First-principles data

PdCdCl4 (P2_1/c, No. 14) / r²SCAN+rVV10 shifted to the HSE06 gap / b-axis refractive index at 589 nm 2.06 / refractive index at 589 nm at 15° to the c axis 2.15 / RI at 589 nm (vibration direction 11° from a) 2.25
PbLi2SiS4 (I-42m, No. 121) / r²SCAN / average Li Bader charge 0.89 e / average Pb Bader charge 1.16 e / average Si Bader charge 2.71 e / average S Bader charge -1.41 e
Rh3Sc5 (Cmmm, No. 65) / r²SCAN / ρλ product along the least favorable axis 38.4 ×10⁻¹⁶ Ω m²
SnInSc4C2 (P-6m2, No. 187) / r²SCAN / real part of the relative permittivity at 633 nm -1.3 / ε2 at 633 nm 14
La2Cu3Ga5 (P-4m2) / r²SCAN / real part of the relative permittivity at 633 nm 0.17 / ε2 at 633 nm 19
PrCd3P3 (P63/mmc) / HSE (remark: 4f levels left out) / theoretical band-gap energy 0.98 eV
SnIn11Ba (C2/m, No. 12) / r²SCAN / N_5d(EF) of Ba in states/(eV·Ba atom) 0.45 / N_5s(EF) of In in states/(eV·In atom) 0.14 / N_5p(EF) of In in states/(eV·In atom) 0.32 / N_5s(EF) of Sn in states/(eV·Sn atom) 0.088 / N_5p(EF) of Sn in states/(eV·Sn atom) 0.52
Sc4CN (P2/m, No. 10) / r²SCAN / 46 component of the elastic stiffness tensor in Voigt notation -10.5 GPa
NiCa2Sr (Cmcm, No. 63) / r²SCAN+rVV10 / magnitude of the Ca quadrupole coupling constant 0.902 MHz / highest NQR transition frequency for Ca 0.192 MHz / electric field gradient Vzz at Ni 1.75 ×10²¹ V/m² / nickel electric field gradient (EFG) asymmetry parameter 0.70 / magnitude of the Ni quadrupole coupling constant 6.84 MHz / highest NQR transition frequency for Ni 3.68 MHz
K10PbHf3Mo12O48 (R-3) / r²SCAN / first-neighbor distance r(Mo–O) 1.72 Å / first-neighbor distance r(Hf–O) 2.04 Å / first-neighbor distance r(Pb–O) 2.51 Å / first-neighbor distance r(K–O) 2.75 Å
CuAgSbS4 (Imma, No. 74) / HSE / largest absolute integrated magnetization in any Cu atomic sphere 0.48 μB
Sc6CS2 (P2_1/c, No. 14) / r²SCAN / magnetization M 0.08 Bohr magnetons per atom
Sr3Au3Al (C2/m) / r²SCAN / average atomic basin volume of strontium from Bader analysis 21.1 Å³ / average atomic basin volume of gold from Bader analysis 38.4 Å³ / average atomic basin volume of aluminum from Bader analysis 13.9 Å³
Cr4Bi3LaO12 (Pm, No. 6) / r²SCAN+U shifted to the HSE06 gap / refractive index at 589 nm at 20° to the c axis 2.54 / b-axis refractive index at 589 nm 2.55 / RI at 589 nm (vibration direction 20° from a) 2.57
CdICl (P2_1/m, No. 11) / r²SCAN+rVV10 / density-of-states mass md* for holes 1.8 mₑ / effective density of states at the valence band edge at 300 K 5.8e+19 cm⁻³ / energy offset between the first and second valence bands 0.32 eV
Rh3MgY2 (P-3m1, No. 164) / r²SCAN / absorption cross section per unit volume of a small sphere in water from 400 to 700 nm 24 μm²/μm³ / absorption cross section per unit volume of a small sphere in water from 700 to 1350 nm 5.2 μm²/μm³